DFT results

Compound, Space group, Case, Theory, Density of states within about 0.2 eV of the Fermi energy [states/eV per atom]
HfTi₂MoN₄, P3m1, at 6 GPa, vdW-DF-cx, 0.548